Simulation summary

compound & space group & case & method & result \\
\hline
intermetallic HfCoZn & Cmcm, orthorhombic & +1.5% uniaxial strain along [100] & HSE & volume 15.0 Å3/atom \\
magnesium silver indium selenide Mg₂AgInSe₄ & I-42m, tetragonal & at 4 GPa & AM05 & computed energy gap 1.37 eV \\
intermetallic MoNb & Fd-3m, cubic & on the lattice of TaNb & LAK & computed energy gap 0.00 eV \\
AlBN₂ & Pm, monoclinic & +3.6% biaxial strain in the (100) plane, other dimensions held & LMBJ & computed energy gap 2.70 eV \\